| Compound | Space group | Theory | Result |
|---|---|---|---|
| LuCuO<sub>3</sub> | Pnma | r2SCAN+U | magnetization M 0.00 Bohr magnetons per atom |
| Ba<sub>2</sub>GeP<sub>2</sub> | P2<sub>1</sub>/c | the study of doping limits (r2SCAN+rVV10, against HSE06's band edges) | n-type doping limit below the CBM -0.54 eV; p-type Fermi-level pinning energy above the valence-band maximum -0.17 eV |